Computed values

C₁₃H₈CuN₄O₆ (P-1, triclinic) / r2SCAN+rVV10 shifted to the HSE06 gap / n (λ = 589 nm, E nearly ⊥ bc): 1.60 / refractive index at 589 nm for light polarized at 13° to b: 2.57 / refractive index n for 589 nm light polarised at 29° to the c axis: 2.61
Na₂ZrSi₄O₁₁ (C2/c, monoclinic) / r2SCAN shifted to the HSE06 gap / refractive index at 589 nm in a direction 3° from the a axis: 1.60 / refractive index n for 589 nm light polarised almost normal to the a–b plane: 1.62 / index of refraction along b at a wavelength of 589 nm: 1.62 [expt.: refractive index = 1.623 (monoclinic, at 589 nm)]
BiNiO₃ (R3, rhombohedral) / r2SCAN+U shifted to the HSE06 gap / refractive index perpendicular to the c axis at 589 nm: 4.24 / n (E ∥ c, λ = 589 nm): 3.23
Mg₂OsH₄ (Cmcm, orthorhombic) / r2SCAN shifted to the HSE06 gap / index of refraction for a-polarized light (589 nm): 2.36 / index of refraction along b at a wavelength of 589 nm: 2.54 / n (E ∥ c, λ = 589 nm): 2.63
AcGaSe3 (C2/m) / r2SCAN+rVV10 shifted to the HSE06 gap / refractive index n for 589 nm light polarised at 29° to the c axis: 2.72 / index of refraction along b at a wavelength of 589 nm: 2.83 / refractive index at 589 nm in a direction 30° from the a axis: 2.88
C₂₆H₃₆Al₂Cl₆N₂ (P-1, triclinic) / r2SCAN+rVV10 shifted to the HSE06 gap / refractive index n for 589 nm light polarised at 48° to the c axis: 1.33 / refractive index at 589 nm in a direction 37° from the a axis: 1.64 / RI (λ = 589 nm, close to the ac-plane normal): 1.76
C₂₀H₃₀Br₂Th (Fmm2, orthorhombic) / r2SCAN+rVV10 shifted to the HSE06 gap / index of refraction for a-polarized light (589 nm): 1.81 / index of refraction along b at a wavelength of 589 nm: 1.73 / n (E ∥ c, λ = 589 nm): 1.78
PdZrSe2 (P21/c) / r2SCAN+rVV10 shifted to the HSE06 gap / index of refraction along b at a wavelength of 589 nm: 3.89 / n (λ = 589 nm, E nearly ⊥ bc): 3.44 / refractive index n for 589 nm light polarised at 9° to the c axis: 4.52
Pu2F5 (C2/c) / r2SCAN shifted to the HSE06 gap / refractive index at 589 nm in a direction 24° from the a axis: 0.74 / index of refraction along b at a wavelength of 589 nm: 0.66 / refractive index n for 589 nm light polarised at 13° to the c axis: 1.81
MoMn2P12 (C2/c) / r2SCAN shifted to the HSE06 gap / refractive index at 589 nm in a direction 41° from the a axis: 4.72 / refractive index n for 589 nm light polarised at 15° to the c axis: 4.83 / index of refraction along b at a wavelength of 589 nm: 4.88
Cs₂RbAs (P6₃/mmc, hexagonal) / r2SCAN+rVV10 shifted to the HSE06 gap / refractive index perpendicular to the c axis at 589 nm: 2.17 / n (E ∥ c, λ = 589 nm): 2.70
NiPtF₆ (R-3, rhombohedral) / r2SCAN+U shifted to the HSE06 gap / refractive index perpendicular to the c axis at 589 nm: 1.78 / n (E ∥ c, λ = 589 nm): 1.80
C₁₃H₁₈N₄O₂S (P-1, triclinic) / r2SCAN+rVV10 shifted to the HSE06 gap / refractive index at 589 nm in a direction 35° from the a axis: 1.69 / refractive index at 589 nm for light polarized at 19° to b: 1.79 / refractive index n for 589 nm light polarised at 5° to the c axis: 1.84
Rb2RhO4 (C2/m) / r2SCAN shifted to the HSE06 gap / refractive index n for 589 nm light polarised at 10° to the c axis: 2.04 / refractive index at 589 nm for light polarized at 13° to b: 2.17 / refractive index at 589 nm in a direction 35° from the a axis: 2.19
ordered ZnTe₀.₅S₀.₅ (Cm, monoclinic) / r2SCAN shifted to the HSE06 gap / refractive index n for 589 nm light polarised at 6° to the c axis: 2.74 / n (λ = 589 nm, E nearly ⊥ bc): 2.75 / index of refraction along b at a wavelength of 589 nm: 2.79
Co(O₂)F₂ (P2/c, monoclinic) / r2SCAN+U+rVV10 shifted to the HSE06 gap / index of refraction along b at a wavelength of 589 nm: 1.47 / n (E ∥ c, λ = 589 nm): 1.47 / index of refraction for a-polarized light (589 nm): 1.55
BiZnInF₆ (P312, trigonal) / r2SCAN shifted to the HSE06 gap / refractive index perpendicular to the c axis at 589 nm: 1.77 / n (E ∥ c, λ = 589 nm): 1.75
Ba3CdRuO6 (R-3c) / r2SCAN shifted to the HSE06 gap / refractive index perpendicular to the c axis at 589 nm: 2.38 / n (E ∥ c, λ = 589 nm): 3.73
NaCaBeF₅ (C2/c, monoclinic) / r2SCAN shifted to the HSE06 gap / index of refraction for a-polarized light (589 nm): 1.35 / index of refraction along b at a wavelength of 589 nm: 1.36 / RI (λ = 589 nm, ⊥ ab plane): 1.37
TaOBr2Cl (C2/m) / r2SCAN+rVV10 shifted to the HSE06 gap / index of refraction along b at a wavelength of 589 nm: 2.19 / refractive index n for 589 nm light polarised at 18° to the c axis: 2.21 / refractive index at 589 nm in a direction 13° from the a axis: 2.39
Al₂WO₆ (P4₂/mnm, tetragonal) / r2SCAN shifted to the HSE06 gap / refractive index perpendicular to the c axis at 589 nm: 2.15 / n (E ∥ c, λ = 589 nm): 2.28
Cl₃F (Cmc2₁, orthorhombic) / r2SCAN+rVV10 shifted to the HSE06 gap / index of refraction for a-polarized light (589 nm): 1.50 / index of refraction along b at a wavelength of 589 nm: 2.14 / n (E ∥ c, λ = 589 nm): 2.14
Th₂TiN₄ (Cmce, orthorhombic) / r2SCAN shifted to the HSE06 gap / index of refraction for a-polarized light (589 nm): 3.38 / index of refraction along b at a wavelength of 589 nm: 3.29 / n (E ∥ c, λ = 589 nm): 3.39
Ag₂Pb₂US₆ (C2/m, monoclinic) / r2SCAN+rVV10 shifted to the HSE06 gap / refractive index n for 589 nm light polarised at 31° to the c axis: 3.24 / index of refraction along b at a wavelength of 589 nm: 3.50 / refractive index at 589 nm in a direction 17° from the a axis: 3.57